Compound & Space group & Case & Theory & Zero-frequency refractive index n(0) from HSE06 bands in the IPA & Static birefringence Δn (HSE06, IPA) \\
\hline
Pb$_2$CrOsO$_6$ & R$\bar{3}$ & wavelength: 193 & HSE06 with independent particles, at long wavelengths & 2.59 & 0.023 \\